Within LDA, rutile-phase TiO2 containing 2 Al in place of Ti and 1 vacant O site per 8 formula units ((110) film, biaxial strain ε = +1%, minimum-energy configuration among those sampled, Cm space group) (remark: not checked against measurements) is found to have a strain energy with respect to the stress-free structure of 9.9 meV per formula unit and a ½(σ_11 + σ_22) in the film plane (positive when tensile) of 5.1 GPa. Within r2SCAN+rVV10, the perovskite compound SrTiO3 ((110)-oriented film under +1% biaxial strain, space group Cc) (remark: not checked against measurements; its symmetry isn't settled) is found to have a strain energy with respect to the stress-free structure of 11.5 meV per formula unit and a ½(σ_11 + σ_22) in the film plane (positive when tensile) of 3.1 GPa. rutile TiO2 with 2 Sc for Ti and 1 O vacancy in 8 formula units (lowest arrangement found, (110) film at -2% biaxial strain, space group Imm2) was studied in r2SCAN+rVV10 (remark: not checked against measurements; for one orientation of the dopants), where its strain energy with respect to the stress-free structure equals 41.5 meV per formula unit and its ½(σ_11 + σ_22) in the film plane (positive when tensile) equals -10.2 GPa. the perovskite compound BaTiO3 ((110) film clamped to the lattice of SrRuO3, space group Amm2) was studied in LDA (remark: not checked against measurements), where its strain energy with respect to the stress-free structure equals 59.9 meV per formula unit, its ½(σ_11 + σ_22) in the film plane (positive when tensile) equals -8.2 GPa and its imposed biaxial strain (positive values are tensile) equals -2.12 %. Within LDA, TiO2 anatase ((001) film coherently strained to SrRuO3, space group P41212) (remark: not checked against measurements) is found to have a strain energy with respect to the stress-free structure of 67.8 meV per formula unit, a ½(σ_11 + σ_22) in the film plane (positive when tensile) of 9.6 GPa and an imposed biaxial strain (positive values are tensile) of 3.26 %. the perovskite compound SrTiO3 (fully strained epitaxial (110) film on SrNbO3, monoclinic Cc phase) was studied in PBEsol (remark: not checked against measurements), where its strain energy with respect to the stress-free structure equals 89.1 meV per formula unit, its ½(σ_11 + σ_22) in the film plane (positive when tensile) equals 7.5 GPa and its imposed biaxial strain (positive values are tensile) equals 2.99 %. Within r2SCAN+rVV10, rutile TiO2 with 1 Ti replaced by Si in a supercell of 8 formula units ((001)-oriented film under 0% biaxial strain, space group C2/m) (remark: not checked against measurements) is found to have a strain energy with respect to the stress-free structure of 0.0 meV per formula unit and a ½(σ_11 + σ_22) in the film plane (positive when tensile) of 0.0 GPa. the layered Ruddlesden-Popper perovskite Sr2TiO4 ((001)-oriented film under -1% biaxial strain, space group I4/mmm) was studied in LDA (remark: not checked against measurements), where its strain energy with respect to the stress-free structure equals 17.8 meV per formula unit and its ½(σ_11 + σ_22) in the film plane (positive when tensile) equals -3.2 GPa. the perovskite compound CaHfO3 ((110) film, biaxial ε_∥ = +2%, SG Pnma) was studied in PBEsol (remark: not checked against measurements), where its strain energy with respect to the stress-free structure equals 25.2 meV per formula unit and its ½(σ_11 + σ_22) in the film plane (positive when tensile) equals 3.7 GPa. Within r2SCAN+rVV10, rock-salt-structured MgO with Mg-site Be substitution (1 in 16 f.u.) ((001) film, -2% epitaxial strain, Cm phase) (remark: not checked against measurements) is found to have a strain energy with respect to the stress-free structure of 15.9 meV per formula unit and a ½(σ_11 + σ_22) in the film plane (positive when tensile) of -7.3 GPa. Within r2SCAN+rVV10, the perovskite compound LaAlO3 ((111)-oriented film under +2% biaxial strain, space group R-3c) (remark: not checked against measurements) is found to have a strain energy with respect to the stress-free structure of 55.3 meV per formula unit and a ½(σ_11 + σ_22) in the film plane (positive when tensile) of 8.3 GPa. Within PBEsol, TiO2 in its rutile form ((100) film at +1% biaxial strain, space group Pnn2) (remark: not checked against measurements) is found to have a strain energy with respect to the stress-free structure of 6.2 meV per formula unit and a ½(σ_11 + σ_22) in the film plane (positive when tensile) of 2.9 GPa. Within PBEsol, the layered Ruddlesden-Popper perovskite Ca3Zr2O7 ((001) film at 0% biaxial strain, space group Cmc21) (remark: not checked against measurements) is found to have a strain energy with respect to the stress-free structure of 30.0 meV per formula unit and a ½(σ_11 + σ_22) in the film plane (positive when tensile) of -0.1 GPa. Within LDA, rutile TiO2 with 1 Mg for Ti and 1 O vacancy in 8 formula units (lowest arrangement found, (110) film clamped to the lattice of IrO2, space group P1) (remark: not checked against measurements; for one orientation of the dopants) is found to have a strain energy with respect to the stress-free structure of 102.4 meV per formula unit, a ½(σ_11 + σ_22) in the film plane (positive when tensile) of 4.2 GPa, an in-plane strain imposed via the basal lattice parameter (positive = tensile) of -2.74 % and a c-parameter misfit strain imposed on the film plane (+ tensile, − compressive) of 6.35 %. perovskite-type SrTiO3 in which barium replaces 3 of the strontium atoms in 4 formula units (lowest arrangement found, (110) film clamped to the lattice of SrRuO3, space group Pmm2) was studied in PBEsol (remark: not checked against measurements; for one orientation of the dopants), where its strain energy with respect to the stress-free structure equals 29.6 meV per formula unit, its ½(σ_11 + σ_22) in the film plane (positive when tensile) equals -5.3 GPa and its imposed biaxial strain (positive values are tensile) equals -1.65 %. perovskite SrTiO3 with 1 Ba for Sr in 4 formula units ((110) film at -2% biaxial strain, space group Pmm2) was studied in PBEsol (remark: not checked against measurements; for one orientation of the dopants), where its strain energy with respect to the stress-free structure equals 50.2 meV per formula unit and its ½(σ_11 + σ_22) in the film plane (positive when tensile) equals -7.2 GPa. the perovskite compound SrTiO3 ((111) film coherently strained to LaNiO3, space group C2/m) was studied in r2SCAN+rVV10 (remark: not checked against measurements), where its strain energy with respect to the stress-free structure equals 77.5 meV per formula unit, its ½(σ_11 + σ_22) in the film plane (positive when tensile) equals -9.5 GPa and its imposed biaxial strain (positive values are tensile) equals -2.35 %. rutile TiO2 with 1 Ti replaced by Si in a supercell of 8 formula units ((101) film coherently strained to RuO2, space group P-1) was studied in r2SCAN+rVV10 (remark: not checked against measurements), where its strain energy with respect to the stress-free structure equals 3.6 meV per formula unit, its ½(σ_11 + σ_22) in the film plane (positive when tensile) equals -1.1 GPa, its in-plane strain imposed via the basal lattice parameter (positive = tensile) equals -1.61 % and its c-parameter misfit strain imposed on the film plane (+ tensile, − compressive) equals 6.33 %. Within r2SCAN+rVV10, perovskite-type SrTiO3 in which barium replaces 1 of the strontium atoms in 4 formula units ((001) film clamped to the lattice of SrMoO3, space group Pmm2) (remark: not checked against measurements; for one orientation of the dopants) is found to have a strain energy with respect to the stress-free structure of 6.4 meV per formula unit, a ½(σ_11 + σ_22) in the film plane (positive when tensile) of 1.9 GPa and an imposed biaxial strain (positive values are tensile) of 0.94 %. TiO2 in its rutile form ((001) film, in-plane lattice fixed 50% of the way from stress-free to that of RuO2, P42/mnm structure) was studied in r2SCAN+rVV10 (remark: not checked against measurements), where its strain energy with respect to the stress-free structure equals 12.6 meV per formula unit, its ½(σ_11 + σ_22) in the film plane (positive when tensile) equals -5.3 GPa and its imposed biaxial strain (positive values are tensile) equals -1.29 %. rs-MgO ((001)-oriented film under +2% biaxial strain, space group I4/mmm) was studied in PBEsol (remark: not checked against measurements), where its strain energy with respect to the stress-free structure equals 14.3 meV per formula unit and its ½(σ_11 + σ_22) in the film plane (positive when tensile) equals 5.9 GPa. TiO2 anatase ((001) film coherently strained to LaNiO3, space group I41/amd) was studied in PBEsol (remark: not checked against measurements), where its strain energy with respect to the stress-free structure equals 2.8 meV per formula unit, its ½(σ_11 + σ_22) in the film plane (positive when tensile) equals 1.9 GPa and its imposed biaxial strain (positive values are tensile) equals 0.68 %. Within r2SCAN+rVV10, rutile-phase TiO2 containing 2 Sc in place of Ti and 1 vacant O site per 8 formula units (most stable configuration found, (101)-oriented film pseudomorphic on RuO2, P1 symmetry) (remark: not checked against measurements) is found to have a strain energy with respect to the stress-free structure of 50.3 meV per formula unit, a ½(σ_11 + σ_22) in the film plane (positive when tensile) of -9.1 GPa, an in-plane strain imposed via the basal lattice parameter (positive = tensile) of -3.69 % and a c-parameter misfit strain imposed on the film plane (+ tensile, − compressive) of 1.68 %. Within LDA, the perovskite compound SrTiO3 ((001) film coherently strained to SrRuO3, space group P1) (remark: not checked against measurements; its symmetry isn't settled) is found to have a strain energy with respect to the stress-free structure of 1.5 meV per formula unit, a ½(σ_11 + σ_22) in the film plane (positive when tensile) of 0.5 GPa and an imposed biaxial strain (positive values are tensile) of 0.28 %. the layered Ruddlesden-Popper perovskite Sr4Ti3O10 ((001) film at 0% biaxial strain, space group Cmce) was studied in LDA (remark: not checked against measurements), where its strain energy with respect to the stress-free structure equals 0.0 meV per formula unit and its ½(σ_11 + σ_22) in the film plane (positive when tensile) equals 0.0 GPa. Within LDA, perovskite-type SrTiO3 in which calcium replaces 4 of the strontium atoms in 8 formula units (one quasi-random cell, (001) film clamped to the lattice of SrVO3, space group Pm) (remark: not checked against measurements; the perovskite cell's tilts and polarity may come from its cation order; for one orientation of the dopants) is found to have a strain energy with respect to the stress-free structure of 20.0 meV per formula unit. TiO2 in its rutile form ((001) film, in-plane lattice fixed 25% of the way from stress-free to that of IrO2, P42/mnm structure) was studied in r2SCAN+rVV10 (remark: not checked against measurements), where its strain energy with respect to the stress-free structure equals 2.7 meV per formula unit, its ½(σ_11 + σ_22) in the film plane (positive when tensile) equals -2.4 GPa and its imposed biaxial strain (positive values are tensile) equals -0.60 %. perovskite PbTiO3 ((001) film at -2% biaxial strain, space group P4mm) was studied in r2SCAN+rVV10 (remark: not checked against measurements), where its strain energy with respect to the stress-free structure equals 4.0 meV per formula unit and its ½(σ_11 + σ_22) in the film plane (positive when tensile) equals 1.4 GPa. Ruddlesden-Popper Sr5Ti4O13 ((001) film at -2% biaxial strain, space group Ccce) was studied in LDA (remark: not checked against measurements), where its strain energy with respect to the stress-free structure equals 220.4 meV per formula unit and its ½(σ_11 + σ_22) in the film plane (positive when tensile) equals -6.6 GPa. Within r2SCAN+rVV10, the perovskite compound LaScO3 ((111)-oriented film under -2% biaxial strain, space group P21/c) (remark: not checked against measurements) is found to have a strain energy with respect to the stress-free structure of 44.0 meV per formula unit and a ½(σ_11 + σ_22) in the film plane (positive when tensile) of -6.0 GPa. Within LDA, rutile TiO2 ((111) film strained 25% of the way to the lattice of SnO2, space group C2/c) (remark: not checked against measurements; its symmetry isn't settled) is found to have a strain energy with respect to the stress-free structure of 13.3 meV per formula unit, a ½(σ_11 + σ_22) in the film plane (positive when tensile) of 5.1 GPa, an in-plane strain imposed via the basal lattice parameter (positive = tensile) of 0.95 % and a c-parameter misfit strain imposed on the film plane (+ tensile, − compressive) of 2.34 %. Within PBEsol, perovskite-type SrTiO3 in which zirconium replaces 1 of the titanium atoms in 4 formula units ((001) film, +2% epitaxial strain, P1 structure) (remark: not checked against measurements; for one orientation of the dopants) is found to have a strain energy with respect to the stress-free structure of 43.3 meV per formula unit and a ½(σ_11 + σ_22) in the film plane (positive when tensile) of 4.3 GPa.